Computed values

Calculations on TiSi3C4 (P-4m2) with LDA (remark: doubtful: it includes the strain energy of another functional's geometry) yield an energy of formation of -0.12 eV/atom.
With SevenNet-0+D3(BJ) (machine-learned potential), we obtain for LaBiGa2O6 (R3) an elastic constant C44 of 62.06 GPa, a Poisson's ratio (Hill average) of 0.298, a longitudinal speed of sound in a polycrystal of 5.303 km/s, a transverse speed of sound in a polycrystal of 2.842 km/s and an elastic Debye temperature of 412.4 K.
Calculations on MnSe2O6 (P21/c) (+1.5% uniaxial strain along [001]) with WC yield a largest spin moment on one atom of 2.615 μB.
With MACE-MPA-0 (machine-learned potential), we obtain for SrCaCu₂Se₄ (P4/mmm) an energy of formation of -0.95 eV/atom.
With PBEsol, we obtain for YAlO3 (R-3c) (remark: doubtful) an energy relative to the Pm-3m structure of -102.4 meV/atom.
With r²SCAN+SOC, we obtain for K₄CdP₂ (R3̄m) a calculated smallest direct gap of 1.242 eV.
Calculations on a free-standing 2D crystal of CdH₂O₂ with MS2 (remark: doubtful) yield a hole mass (harmonic mean over directions) of 1.257 m_e.
With PBEsol, we obtain for CdMnSSe (Cm) (+1.2% shear deformation between [010] and [001]) a largest spin moment on one atom of 4.100 μB, an energy relative to the unstrained cell of 0.137 meV/atom and a shear stress of 0.150 GPa.
Calculations on CaZrO3 (P3m1) (+1% biaxial strain in the (0001) plane) with HSE06@PBE yield a calculated band gap of 5.52 eV.
With LDA, we obtain for AlIn₂GaO₆ (R3) (at the lattice parameters of ScIn₂GaO₆) a calculated smallest direct gap of 1.974 eV.
With vdW-DF-cx, we obtain for NiCoPt2 (Cmmm) a density of states within about 0.2 eV of the Fermi level of 1.294 states/eV per atom, a mean Fermi velocity of 2.957 10⁵ m/s, a spin polarisation near the Fermi level of -57.98 % and a largest spin moment on one atom of 1.785 μB.
Calculations on BiSbS₄ (P6̄m2) with PBEsol yield a density of states within about 0.2 eV of the Fermi level of 0.623 states/eV per atom.
Calculations on LiRhZn₂ (Fm3̄m) with r²SCAN yield an elastic constant C44 of 81.85 GPa and a Poisson's ratio (Hill average) of 0.347.
Calculations on Mg₂SnSiN₄ (I4̄) with r²SCAN yield a calculated band gap of 2.64 eV.
Calculations on cubic perovskite SnTiO₃ with LDA yield an energy of formation of -2.59 eV/atom.
Calculations on TiTaC₂ (P4/mmm) with PBEsol yield an elastic constant C13 of 115.4 GPa, an elastic constant C33 of 703.8 GPa, an elastic constant C44 of 198.7 GPa, a Poisson's ratio (Hill average) of 0.202, a longitudinal speed of sound in a polycrystal of 7.838 km/s and a transverse speed of sound in a polycrystal of 4.791 km/s.
Calculations on InGaSeTe (Cm) with PET-OMat-S (machine-learned potential) yield a volume of 26.8 Å³/atom.
Calculations on In₄TeSeS₂ (Pm) (biaxial ε∥ = -0.75%, (001) plane) with PBEsol yield a lattice constant a of 4.567 Å, a lattice constant b of 4.081 Å, a lattice constant c of 11.02 Å, a density of 5.904 g/cm³, a mean distance to the nearest neighbour of 2.602 Å and a shortest distance from Te to its first shell of neighbours of 2.818 Å.
Calculations on MnFe2 (Cmmm) (+0.5% biaxial strain in the (001) plane) with revPBE yield a net moment of 1.78 μB/atom.
With PBE, we obtain for Ba₂InBi (Amm2) a lattice constant a of 4.893 Å, a lattice constant b of 5.321 Å, a lattice constant c of 12.98 Å, a density of 5.880 g/cm³, a mean distance to the nearest neighbour of 3.431 Å and a shortest distance from Bi to its first shell of neighbours of 3.175 Å.
With PBE, we obtain for CO₂ (carbon dioxide) (P4₂/mnm) (remark: doubtful: it includes the strain energy of another functional's geometry) an energy relative to the P6422 structure of 718.3 meV/atom.
Calculations on Au₂CuInSn (P3m1) with r²SCAN yield a lattice constant a of 4.538 Å, a lattice constant c of 5.586 Å, a density of 11.52 g/cm³, a mean distance to the nearest neighbour of 2.724 Å, a shortest distance from In to its first shell of neighbours of 2.756 Å and a longest distance from In to its first shell of neighbours of 3.227 Å.
Calculations on ZrCoP (F-43m) with SevenNet-0 (machine-learned potential) yield a lowest optical phonon at the zone centre (negative if imaginary) of 201.7 cm⁻¹.
Calculations on Ti₃MoN₂ (Imm2) (uniaxially strained by -0.75% along [010]) with PBEsol yield a volume of 12.1 Å³/atom.
Calculations on TaHfTe₄ (P2/m) with SevenNet-0 (machine-learned potential) (remark: doubtful: it includes the strain energy of another functional's geometry) yield an energy of formation of -0.58 eV/atom.
With PBE+U, we obtain for Li₃CuCr₂F₁₂ (P3̄) a largest spin moment on one atom of 2.730 μB.
Calculations on HfPtSi₄ (Amm2) with PBE yield a density of states within about 0.2 eV of the Fermi level of 0.473 states/eV per atom.
Calculations on EuNb₂O₆ (P4/mmm) (uniaxially strained by -2% along [001]) with SevenNet-0 (machine-learned potential) yield a volume of 14.1 Å³/atom.
With PBE, we obtain for ordered Mg₀.₃₇₅Cd₀.₆₂₅ (P3m1) (uniaxially strained by -1.5% along [11̄00]) a calculated band gap of 0.00 eV.
With r²SCAN, we obtain for Ti2CN (C2/m) a calculated band gap of 0.00 eV.
Calculations on ordered Sn₀.₅Ge₀.₅S₂ (I4̄) (uniaxially strained by +0.8% along [100]) with PBEsol yield a hole mass (harmonic mean over directions) of 0.560 m_e, an energy relative to the unstrained cell of 0.020 meV/atom and a uniaxial stress, positive in tension of 0.113 GPa.
Calculations on scheelite-type silver pertechnetate (I4₁/a) (external pressure of 3 GPa) with PBEsol yield a mean electron mass of 0.99 m_e.